DFT results

When Cs2B12I12 [R-3] is calculated with r2SCAN+rVV10, the energy above hull (E_hull) is 0.0 meV atom⁻¹, the cohesive energy per atom is 4.13 eV atom⁻¹, the density ρ is 4.07 g cm⁻³ and the spin-orbit-corrected formation energy per atom is -0.479 eV atom⁻¹.